First-principles data

Within r²SCAN, the point defect $\mathrm{v_{Sn}}^{×}$ in Ca$_2$SnGe$_2$ (calcium tin germanide) (P4/mbm) (Sn-rich) is found to have an unrelaxed defect formation energy of 0.92 eV.

Within r²SCAN, the point defect $\mathrm{v_{Cr}}^{×}$ in CrAu$_4$ intermetallic (I4/m) (Cr-rich) is found to have an unrelaxed defect formation energy of 0.89 eV and a change in total magnetization of 4.2 Bohr magnetons.

The point defect $\mathrm{v_{In}}^{×}$ in ZrIn$_3$ intermetallic (I4/mmm) (In-rich chemical potential, lattice site 4c, frac. coords. [0, 0.5, 0]) was studied in r²SCAN, where its unrelaxed defect formation energy equals 1.20 eV and its change in total magnetization equals 0.0 Bohr magnetons.

Within r²SCAN, the point defect $\mathrm{v_{Ag}}^{×}$ in AgMg$_2$InS$_4$ (silver magnesium indium sulfide) (I$\bar{4}$2m) (Ag-rich) is found to have an unrelaxed defect formation energy of 1.93 eV.

The point defect $\mathrm{v_{O}}^{×}$ in monoclinic Y$_2$WO$_6$ (4g (0.35, 0.02, 0.07), oxygen-rich growth) was studied in r²SCAN, where its unrelaxed defect formation energy equals 5.88 eV and its change in total magnetization equals 0.0 Bohr magnetons.

A neutral silicon vacancy defect in ErCo2Si2 (I4/mmm) (μ_Si at the Si-rich limit) was studied in r²SCAN, where its unrelaxed defect formation energy equals 4.02 eV and its change in total magnetization ΔM (4f moments not counted) equals 0.0 Bohr magnetons.

Within r²SCAN, the point defect $\mathrm{v_{O}}^{×}$ in perovskite CuSeO$_3$ (Wyckoff position 8d at (0.21, 0.07, 0.58), in the O-rich limit) is found to have an unrelaxed defect formation energy of 2.53 eV and a change in total magnetization of -2 Bohr magnetons.

Within r²SCAN, the point defect $\mathrm{v_{B}}^{×}$ in Ba$_3$YB$_9$O$_{18}$ (P6$_3$/m) (6h position, fractional coordinates 0.5, 0.12, 0.25, under boron-rich conditions) is found to have an unrelaxed defect formation energy of 10.93 eV and a change in total magnetization of 1 Bohr magnetons.

Within r²SCAN, the point defect $\mathrm{v_{Ta}}^{×}$ in TaW$_3$ intermetallic (Fm$\bar{3}$m) (Ta-rich) (remark: ends as W on Ta's site beside a vacancy of W) is found to have an unrelaxed defect formation energy of 4.92 eV and a change in total magnetization of 0.0 Bohr magnetons.

Within r²SCAN, the point defect $\mathrm{v_{B}}^{×}$ in La$_3$Ni$_2$B$_2$N$_3$ (I4/mmm) (B-rich) is found to have an unrelaxed defect formation energy of 2.71 eV and a change in total magnetization of 0.0 Bohr magnetons.

Within r2SCAN+rVV10, a neutral Te vacancy in AgCd2GaTe4 (I-42m) (Te-rich) is found to have an unrelaxed defect formation energy of 3.65 eV and a change in total magnetization of 0.0 Bohr magnetons.

Within r²SCAN, the point defect $\mathrm{v_{Ga}}^{×}$ in tetragonal double perovskite Sr$_2$GaSbO$_6$ (Ga-rich) is found to have an unrelaxed defect formation energy of 10.77 eV and a change in total magnetization of 1 Bohr magnetons.

Within r²SCAN, the point defect $\mathrm{v_{O}}^{×}$ in Ba$_2$B$_{10}$O$_{17}$ (P$\bar{1}$) (under O-rich conditions, 2i site with fractional coordinates 0.35, 0.4, 0.47) is found to have an unrelaxed defect formation energy of 6.96 eV and a change in total magnetization of 0.0 Bohr magnetons.

The point defect $\mathrm{v_{Au}}^{×}$ in Au$_2$GeS$_3$ (Cmc2$_1$) (Au-rich) was studied in r2SCAN+rVV10, where its unrelaxed defect formation energy equals 0.67 eV.

The point defect $\mathrm{v_{S}}^{×}$ in chalcopyrite AgGaS$_2$ (S-rich) was studied in r²SCAN, where its unrelaxed defect formation energy equals 3.69 eV and its change in total magnetization equals 0.0 Bohr magnetons.

The point defect $\mathrm{v_{O}}^{×}$ in Ba$_3$Ge$_2$B$_6$O$_{16}$ (P$\bar{1}$) (under O-rich conditions, 2i site with fractional coordinates 0.29, 0.96, 0.68) was studied in r²SCAN, where its unrelaxed defect formation energy equals 5.20 eV and its change in total magnetization equals 0.0 Bohr magnetons.

The point defect $\mathrm{v_{F}}^{×}$ in AgZnF$_3$ (silver zinc fluoride) (R$\bar{3}$) (F-rich) was studied in r²SCAN, where its unrelaxed defect formation energy equals 4.88 eV.

Within r2SCAN+rVV10, a neutral Sb vacancy in Ga4Sb3As (P-43m) (Sb-rich) is found to have an unrelaxed defect formation energy of 3.54 eV.

A neutral O vacancy in Cu(NO3)2 (Pmn21) (site 2a at 0 0.67 0.6, O-rich) was studied in r²SCAN, where its unrelaxed defect formation energy equals 1.02 eV and its change in total magnetization equals 0.0 Bohr magnetons.

Within r²SCAN, a neutral B vacancy in BaAl(BO3)F2 (P-62c) (B-rich) is found to have an unrelaxed defect formation energy of 11.87 eV and a change in total magnetization of 1 Bohr magnetons.

Within r²SCAN, the point defect $\mathrm{v_{Pd}}^{×}$ in PdIrTeO$_6$ (P$\bar{3}$1c) (Pd-rich) is found to have an unrelaxed defect formation energy of 1.90 eV and a change in total magnetization of -4 Bohr magnetons.

The point defect $\mathrm{v_{Bi}}^{×}$ in BiCuOTe (P4/nmm) (Bi-rich) was studied in r²SCAN, where its unrelaxed defect formation energy equals 1.53 eV.

A neutral La vacancy in La2Fe2O3S2 (I4/mmm) (La-rich) was studied in r²SCAN, where its unrelaxed defect formation energy equals 11.75 eV.

Within r²SCAN, a neutral O vacancy in Y2Mo4O15 (P21/c) (site 4e at 0.05 0.03 0.29, O-rich) is found to have an unrelaxed defect formation energy of 5.29 eV and a change in total magnetization of 0.0 Bohr magnetons.